Ti4CN3 in Pmmm / HISS (remark: without LO-TO splitting) / highest Γ-point phonon frequency 694 cm^-1
ordered Mg0.5Zn0.5Te in P-4m2, -1.5% isotropic strain within the (001) plane / HSE / computed E_gap 2.63 eV
ordered Sr0.75Ca0.25RhSn in I4mm / r²SCAN / density 6.509 g cm⁻³ / mean NN distance 2.861 Å / cell length a 6.402 Å / cell parameter along the c axis 14.81 Å / avg. distance from Sr to its 8 NNs 3.306 Å / avg. distance from Ca to its 8 NNs 3.195 Å
ordered Co2Hf0.5Zr0.5Si2 in Cmmm / r²SCAN / mean density of states in a window of roughly ±0.2 eV centred on EF 0.442 states/eV per atom